Crystal  Space group  System  Method  Result
rhombohedral zinc hexafluorostannate  R3̄  temperature: 300  Boltzmann equation in PET-MAD, on a structure that the potential relaxed and DFT didn't  coherence fraction κC/κL at 300 K (MLIP, BTE) 7.41 %; 4-phonon scattering normalised by total scattering for heat-transporting modes at 300 K (phonon Boltzmann equation, MLFF) 12.4 %; Λ50 at 300 K (phonon BTE, MLIP) 14.1 nm; lattice thermal conductivity along the a axis at 300 K from the Boltzmann transport equation with a machine learning interatomic potential 4.31 W/mK; lattice thermal conductivity along the b axis at 300 K from the Boltzmann transport equation with a machine-learning potential 4.31 W/mK; lattice thermal conductivity along [001] at 300 K obtained by solving the BTE with MLIP force constants 6.00 W/mK
tetragonal SnCaP  P4/nmm  -  HSE06  theoretical bandgap energy 0.0 eV